Calculated properties

m-hafnium dioxide, nearest-neighbor Sr_Hf–H_i pair, spin magnetic moments of 1 and 0 μB in charge states +2 and +1, respectively, metastable in charge state +1 by hybrid DFT (HSE06) (remark: such values missed their lab check) -> effective phonon energy (charge +2, along the +2/+1 configuration coordinate) 25 meV, relaxation energy (charge +1, from the geometry of charge +2) 1.41 eV, Huang Rhys factor (charge +1, from the geometry of charge +2) 42, effective phonon energy (charge +1, along the +2/+1 configuration coordinate) 29 meV, emission width at 0 K (electron capture at charge +2) 0.56 eV